Calculated properties

CaSrBa₂Se₄ (P2/m) by r2SCAN → lowest optical phonon frequency at Γ (imaginary shown as negative) 59.88 cm^-1, lattice thermal conductivity (κxx + κyy + κzz)/3 at 300 K 4.168 W/m-K, average lattice thermal conductivity of the isotopically pure crystal at 300 K 4.240 W/m-K